Computed values

Q: What does r²SCAN+rVV10 give for the etch step (*O)2SiF2 + HCl(g) + NH3(g) → (*O)SiClF2 + *OH + NH3(g) (HCl breaking the Si-O back bond, with NH3 as the proton's relay) on hydroxylated α-quartz SiO2(0001) (9.7 geminal silanols/nm²) (1.44 nm² slab model) (remark: a proton is already shared or passed in the adsorbed state; the saddle covers only a later part of the step)?
A: The zero-point correction to the activation barrier (from the adsorbed state) is -0.06 eV.

Task: estimate the HSE06-D3(BJ)//r²SCAN+rVV10 result for the ligand transfer F* + Zn(C2H5)2 → C2H5* + ZnF(C2H5), which hands C2H5 to the added Zr atom (originally bonded to 6 F) on β-ZrF4(100) bearing one additional ZrF4 unit (A = 1.54 nm² per surface cell) (remark: r2SCAN+rVV10 missed its lab check on barriers; a lower path may exist).
Answer: activation barrier (from the adsorbed state) 0.31 eV, transition-state energy (relative to the separated reactants) -0.48 eV and reverse barrier (from the adsorbed products) 0.19 eV